Computed values

crystal  space group  system  method  remark  ΔE_sub [eV]
ordered Mg0.5Cd0.5Te  P1  gallium-for-cadmium substitution (site 1 of 2), substitution level 1/8  HSE06  doubtful: it includes the strain energy of another functional's geometry  1.3
AgCuZnGeTe4  I-4  Au substituting for Ag, 1 in 4  PET-MAD-S 1.6 (machine-learned potential)  -  0.2
In3SbS6  P21/m  Pb substituting for Sb, 1 in 4  r2SCAN+rVV10  -  0.0
Zr2Ir6B  P4/mmm  W substituting for Zr, 1 in 8  HSE06  -  3.4